Simulation summary

cubic Fe (Im-3m) (tensile axis ∥ [110], all other σ_ij = 0) was studied in DFT-PBEsol (remark: past the first instability in PBEsol), where its min. Fe-Fe distance at max. stress (neighbors defined at zero strain) equals 2.37 Å and its maximum Fe-Fe distance at maximum stress among pairs that are neighbors at zero strain equals 3.29 Å.